reaction La(OAc)3(g) + e⁻ → La(OAc)2⁺(g) + OAc(g) + 2e⁻
functional: B2GP-PLYP-D3(BJ)//ωB97X-D3(BJ)
remark: not checked against measurements
thermochemical threshold energy at 0 K: 10.93 eV

gas-phase dissociative ionization e⁻ + Ti(NMe2)3(O2CH) → Ti(NMe2)3 + O2CH⁺ (rearranged) + 2 e⁻
functional: ωB97M-V//ωB97X-D3(BJ)
remark: not checked against measurements
thermochemical threshold energy at 0 K: 12.38 eV

reaction ReI5(g) + e⁻ → ReI4⁺(g) + I⁻(g) + e⁻
functional: CCSD(T)//ωB97X-D3(BJ)
remark: not checked against measurements
thermochemical threshold energy at 0 K: 5.75 eV

gas-phase dissociative electron attachment e⁻ + Hf(NMe2)3(OAc) → Hf(NMe2)3 + OAc⁻
functional: B2GP-PLYP-D3(BJ)//ωB97X-D3(BJ)
remark: not checked against measurements
thermochemical threshold energy at 0 K: 2.79 eV

gas-phase dissociative electron attachment e⁻ + Sc(NEtMe)2(OH) → Sc(NEtMe)(OH)⁻ (rearranged) + NEtMe
functional: r2SCAN-D4//ωB97X-D3(BJ)
remark: not checked against measurements
thermochemical threshold energy at 0 K: 3.01 eV

the gas-phase dissociative ionization e⁻ + WF6(thf) → WF6 + THF⁺ + 2 e⁻, thf: tetrahydrofuran
functional: ωB97M-V//ωB97X-D3(BJ)
remark: not checked against measurements
thermochemical threshold energy at 0 K: 9.51 eV

gas-phase dissociative ionization e⁻ + TiH(vinyl)3 → Ti(vinyl)3⁺ + H + 2 e⁻
functional: CCSD(T)//ωB97X-D3(BJ)
remark: not checked against measurements; some of this molecule's thresholds have a large triples correction
thermochemical threshold energy at 0 K: 8.69 eV

gas-phase dissociative electron attachment e⁻ + Co(CO)(NO)(thf) → Co(CO)(thf) + NO⁻, thf: tetrahydrofuran
functional: ωB97M-V//ωB97X-D3(BJ)
remark: not checked against measurements; spin-contaminated
thermochemical threshold energy at 0 K: 1.54 eV

gas-phase dissociative ionization e⁻ + SiF4(NHMe2) → SiF4 + HNMe2⁺ + 2 e⁻
functional: CCSD(T)//ωB97X-D3(BJ)
remark: not checked against measurements
thermochemical threshold energy at 0 K: 8.81 eV

gas-phase dissociative electron attachment e⁻ + Co(CO)(NO)(py) → Co(CO)(py)⁻ + NO, py: pyridine
functional: B2GP-PLYP-D3(BJ)//ωB97X-D3(BJ)
remark: not checked against measurements; a ground state's spin is unsure
thermochemical threshold energy at 0 K: 0.61 eV

gas-phase dissociative ionization e⁻ + LaCl3(NMe3) → LaCl3⁺ + NMe3 + 2 e⁻
functional: PBE0-D3(BJ)//ωB97X-D3(BJ)
remark: not checked against measurements
thermochemical threshold energy at 0 K: 11.42 eV

reaction Mn(CF3)(CO)5(g) + e⁻ → Mn(CO)5⁺(g) + CF3(g) + 2e⁻
functional: PBE0-D3(BJ)//ωB97X-D3(BJ)
remark: not checked against measurements
thermochemical threshold energy at 0 K: 9.75 eV

gas-phase dissociative ionization e⁻ + Mo(C2Me2)(CO)5 → Mo(C2Me2)(CO)4 + CO⁺ + 2 e⁻, C2Me2: 2-butyne
functional: r2SCAN-D4//ωB97X-D3(BJ)
remark: not checked against measurements
thermochemical threshold energy at 0 K: 14.92 eV

the gas-phase ion-pair formation e⁻ + Nb(iPr)F4 → NbF4⁻ + iPr⁺ + e⁻
functional: B2GP-PLYP-D3(BJ)//ωB97X-D3(BJ)
remark: not checked against measurements
thermochemical threshold energy at 0 K: 7.92 eV

gas-phase DEA reaction Nb(SiH3)F4 + e⁻ → Nb(SiH3)F3⁻ + F
functional: CCSD(T)//ωB97X-D3(BJ)
remark: not checked against measurements
thermochemical threshold energy at 0 K: 3.53 eV

gas-phase dissociative electron attachment e⁻ + Al(NMe2)3 → Al(NMe2)2⁻ + NMe2
functional: CCSD(T)//ωB97X-D3(BJ)
remark: not checked against measurements
thermochemical threshold energy at 0 K: 2.80 eV

the gas-phase dissociative electron attachment e⁻ + ScH(iPr)2 → ScH(iPr) + iPr⁻
functional: r2SCAN-D4//ωB97X-D3(BJ)
remark: not checked against measurements
thermochemical threshold energy at 0 K: 2.97 eV

gas-phase dissociative ionization e⁻ + BMe2(dmae) → BMe(dmae) + CH3⁺ + 2 e⁻, dmae: 2-dimethylaminoethoxo
functional: r2SCAN-D4//ωB97X-D3(BJ)
remark: not checked against measurements
thermochemical threshold energy at 0 K: 13.88 eV

gas-phase dissociative ionization e⁻ + ZnMe2(SMe2) → ZnMe2 + Me2S⁺ + 2 e⁻
functional: CCSD(T)//ωB97X-D3(BJ)
remark: not checked against measurements
thermochemical threshold energy at 0 K: 8.91 eV

gas-phase dissociative ionization e⁻ + SeH(NEt2) → SeH⁺ + NEt2 + 2 e⁻
functional: ωB97M-V//ωB97X-D3(BJ)
remark: not checked against measurements
thermochemical threshold energy at 0 K: 11.72 eV

gas-phase dissociative electron attachment e⁻ + As(NEtMe)2(OH) → As(NEtMe)(OH) + NEtMe⁻
functional: PBE0-D3(BJ)//ωB97X-D3(BJ)
remark: not checked against measurements
thermochemical threshold energy at 0 K: 1.94 eV

gas-phase ion-pair formation e⁻ + SeMe(OSiMe3) → SeMe⁻ + OSiMe3⁺ (rearranged) + e⁻
functional: r2SCAN-D4//ωB97X-D3(BJ)
remark: not checked against measurements
thermochemical threshold energy at 0 K: 7.10 eV

gas-phase dissociative ionization e⁻ + CrCpF → CrF + Cp⁺ + 2 e⁻
functional: B2GP-PLYP-D3(BJ)//ωB97X-D3(BJ)
remark: not checked against measurements
thermochemical threshold energy at 0 K: 11.47 eV

the gas-phase dissociative electron attachment e⁻ + GaCpCl2 → GaCpCl⁻ (rearranged) + Cl
functional: CCSD(T)//ωB97X-D3(BJ)
remark: not checked against measurements
thermochemical threshold energy at 0 K: 1.27 eV

gas-phase dissociative ionization e⁻ + PdCl2(tmeda) → PdCl2⁺ + tmeda + 2 e⁻, tmeda: tetramethylethylenediamine
functional: r2SCAN-D4//ωB97X-D3(BJ)
remark: not checked against measurements
thermochemical threshold energy at 0 K: 13.17 eV

gas-phase dissociative electron attachment e⁻ + CoCp(CO)(NCMe) → CoCp(NCMe)⁻ + CO, NCMe: acetonitrile
functional: B2GP-PLYP-D3(BJ)//ωB97X-D3(BJ)
remark: not checked against measurements; a ground state's spin is unsure; spin-contaminated
thermochemical threshold energy at 0 K: 0.96 eV

gas-phase dissociative ionization e⁻ + BMe2(CH2tBu) → BMe2 + CH2tBu⁺ (rearranged) + 2 e⁻
functional: CCSD(T)//ωB97X-D3(BJ)
remark: not checked against measurements
thermochemical threshold energy at 0 K: 10.86 eV

gas-phase dissociative ionization e⁻ + CoCp(CO)(OH2) → Co(CO)(OH2)⁺ + Cp + 2 e⁻
functional: ωB97M-V//ωB97X-D3(BJ)
remark: not checked against measurements; a ground state's spin is unsure
thermochemical threshold energy at 0 K: 8.94 eV

gas-phase ion-pair formation e⁻ + SbMe2(NEtMe) → SbMe2⁻ + NEtMe⁺ (rearranged) + e⁻
functional: B2GP-PLYP-D3(BJ)//ωB97X-D3(BJ)
remark: not checked against measurements
thermochemical threshold energy at 0 K: 6.60 eV

the gas-phase dissociative electron attachment e⁻ + NbCl5(NHMe2) → NbCl4(NHMe2) + Cl⁻
functional: B2GP-PLYP-D3(BJ)//ωB97X-D3(BJ)
remark: not checked against measurements
thermochemical threshold energy at 0 K: -0.48 eV

gas-phase dissociative electron attachment e⁻ + MgH(NEt2) → MgH + NEt2⁻
functional: PBE0-D3(BJ)//ωB97X-D3(BJ)
remark: not checked against measurements
thermochemical threshold energy at 0 K: 2.27 eV

gas-phase dissociative ionization e⁻ + CoCp(chd) → CoCp + chd⁺ + 2 e⁻, chd: 1,3-cyclohexadiene
functional: B2GP-PLYP-D3(BJ)//ωB97X-D3(BJ)
remark: not checked against measurements
thermochemical threshold energy at 0 K: 11.52 eV